First-principles data

Task: estimate the r2SCAN+rVV10//rev-vdW-DF2 result for orthorhombic Rh2Si (100) (#62) (outer planes as cut: Si/Si/Rh/Rh at depths of 0.0/0.3/0.7/1.4 Å, axes: 5.5 × 3.9 × 7.4 Å) (remark: not checked against measurements).
Answer: E_vac − E_F 4.82 eV

Q: What does GGA-PBEsol give for the (7 -1 1)-oriented surface of cubic copper (#225) (stepped surface with (100) terraces, unreconstructed) (remark: not checked against measurements)?
A: The E_vac − E_F is 4.57 eV.

Task: estimate the GGA-PBEsol result for Sn-alloyed Ta(110), with a top-layer Sn fraction of 0.25 (remark: the added element's arrangement is assumed).
Answer: E_vac − E_F 4.40 eV

Task: estimate the r2SCAN+rVV10//rev-vdW-DF2 result for the (213) surface of Al3Ti (I4/mmm) (outer planes as cut: Al/Ti/Al/Al at depths of 0.0/0.4/0.7/1.1 Å, axes: 3.8 × 3.8 × 8.6 Å) (remark: not checked against measurements).
Answer: E_vac − E_F 4.26 eV

Q: What does r2SCAN+rVV10//rev-vdW-DF2 give for cubic ruthenium monosilicide (211) (#221) (remark: not checked against measurements)?
A: The E_vac − E_F is 4.69 eV.

Task: estimate the RPBE result for a coherently strained 2 ML W overlayer on Mo(110) (remark: the added element's arrangement is assumed).
Answer: E_vac − E_F 4.67 eV

As measured, ZrAl3 (phase not stated) has a work function of 3.31 eV (1400 K, approximate).
Q: What does r2SCAN+rVV10//rev-vdW-DF2 give for the (112) surface of ZrAl3 (I4/mmm) (outer planes as cut: Al2/Zr/Al/Al2 at depths of 0.0/0.6/0.7/1.3 Å, axes: 4.0 × 4.0 × 17.3 Å) (remark: not checked against measurements)?
A: The E_vac − E_F is 4.25 eV.

Task: estimate the rev-vdW-DF2 result for orthorhombic hafnium monosilicide (201) (#62) (outer planes as cut: Hf/Hf/HfSi/Si at depths of 0.0/0.1/0.7/1.4 Å, axes: 6.9 × 3.8 × 5.2 Å) (remark: not checked against measurements).
Answer: E_vac − E_F 3.73 eV

When CoSi (P213) is measured, the work function is 4.87 eV (polycrystal).
Q: What does optB88-vdW//rev-vdW-DF2 give for the (201) surface of CoSi (P213) (outer planes as cut: Si/Si/Co/Co at depths of 0.0/0.3/0.4/0.6 Å) (remark: not checked against measurements)?
A: The E_vac − E_F is 4.85 eV.

When ZrSi2 (Cmcm) is measured, the work function is 3.9 eV (approximate mid-value of reported values).
Task: estimate the r2SCAN+rVV10//rev-vdW-DF2 result for orthorhombic zirconium disilicide (010) (#63) (outer planes as cut: Zr/Si2/Zr/Si at depths of 0.0/2.1/4.3/5.0 Å, axes: 3.7 × 14.8 × 3.7 Å) (remark: not checked against measurements).
Answer: E_vac − E_F 3.73 eV

Experimentally, TiN (Fm-3m) has a work function of 3.74 eV (approximate value).
Task: estimate the r2SCAN+rVV10 on rescaled PBEsol geometries result for cubic titanium nitride (335) (#225) (unreconstructed, vicinal to N-terminated (111), second most stable step-edge termination (PBEsol, mid-range chemical potentials), lowest-coordinated atom 3-fold Ti, deficit of 1.3 N atoms per period relative to bulk plus terraces) (remark: not checked against measurements; run without spin, though a magnetic state lies lower).
Answer: E_vac − E_F 4.54 eV

Task: estimate the r2SCAN on r2SCAN+rVV10 geometries result for the (0001) surface of ruthenium with every fcc hollow occupied by one hydrogen atom.
Answer: E_vac − E_F 5.00 eV